Calculated properties

N at the asymmetric Σ75 52.2° GB with planes (3 -4 0)/(2 -11 10) in face-centred cubic Cu, lowest arrangement found, 2.09 solute atoms per nm² by r²SCAN (remark: not checked against measurements) => mean E_seg per solute from the lowest-energy site in bulk Cu, negative if bound -0.79 eV